Computed values

θ-Al2O3 (C2/m), Mg on Al's site next to Si on Al's site, charge +1, spin 1/2, on the Al site with 4 O at a mean 1.77 Å and the Al site with 6 O at a mean 1.93 Å, about C1 symmetry by DFT-HSE06 (remark: HSE06, which gave the structure, may spread the hole too far) -> net spin on all the Al atoms -0.01 electrons, net spin on all the Mg atoms 0.00 electrons, net spin on all the O atoms 1.02 electrons, net spin on all the Si atoms 0.00 electrons
aluminium nitride, Mo dopant on an Al site (Mo_Al), Q = -1, S = 2, ~C1 by DD-PBE0 on HSE06 geometries -> net spin on all the Al atoms 0.43 electrons, net spin on all the Mo atoms 2.86 electrons, net spin on all the N atoms 0.71 electrons